Simulation summary

| compound | case | theory | remark | lg of the uptake rate on surface-oxidised TiN relative to that on SiO₂, at 150 °C | lg of the uptake rate on surface-oxidised TiN relative to that on SiO₂, at 250 °C | lg of the uptake rate on surface-oxidised TiN relative to that on SiO₂, at 350 °C |
|---|---|---|---|---|---|---|
| TiN(111), with a full layer of O in the places of the next N, and H on one O in three versus amorphous SiO2 with 4.1 OH per nm² | initial uptake of dichlorobis(cyclopentadienyl)hafnium with no inhibitor, precursor at 10 Pa | transition-state theory on rev-vdW-DF2//r²SCAN+rVV10 (no better than guessing on published processes) | this method missed its lab check on sticking probabilities; first steps on ideal surfaces, not a film's selectivity; one patch of a glass that a learned potential made; the reference surface relaxed to a lower form; the slab has a lower form; this approach missed its lab check on selectivity; uptake on SiO2 may be too low; uptake on oxidised TiN may be too low | -9.8 | -7.8 | -6.5 |